At the BEEF-vdW level, Ag2HgSnSe3S (Cm, #8) shows a volume of 29.1 Å³ per atom. At the LDA level, CSi9 (I-4) shows a hole mass (harmonic mean over directions) of 0.361 m_e. According to r2SCAN, K2MgGeSe4 (I-42m, #121) (+2.4% isotropic strain within the (110) plane) has a volume of 28.0 Å³ per atom. According to PBEsol, TaTi5C3N3 (P4mm, #99) has a bulk modulus of 295 GPa. According to LAK, HfZrCu2 (P4mm) has a volume of 17.9 Å³ per atom. At the PBEsol level, Ta2MoZn (P4/mmm) shows a density of states within about 0.2 eV of the Fermi level of 0.395 states/eV per atom, a shear modulus (Hill average) of 91.83 GPa, a Young's modulus (Hill average) of 239.5 GPa, an elastic constant C11 of 332.7 GPa, an elastic constant C12 of 153.3 GPa and an elastic constant C13 of 149.4 GPa. According to HSE06, BaB2HfO6 (R-3c, #167) has a calculated smallest direct gap of 6.539 eV. At the evGW0@PBEsol level, Cs2ZnGeTe4 (I-42m, #121) shows a calculated smallest direct gap of 2.397 eV. At the N12 level, Ti3Ru2Au (P4/mmm, #123) shows a formation energy of -0.54 eV per atom. At the r2SCAN level, AgHg2InSe3S (Cm) shows a volume of 27.9 Å³ per atom. At the vdW-DF-C09 level, CsKPdC2 (P3m1) shows an elastic constant C13 of 15.98 GPa, an elastic constant C33 of 257.6 GPa, an elastic constant C44 of 5.24 GPa and a Poisson's ratio (Hill average) of 0.347. At the PET-OMat-S (machine-learned potential) level, Mn2OSe (I-42d, #122) (remark: not the ground state) shows a volume of 19.5 Å³ per atom.